According to MACE-MPA-0+D3(BJ) (machine-learned potential), the (110) face of pyrite-type ZnSe2 (6.6-Å-thick slab) has a surface energy of 0.61 J/m^2.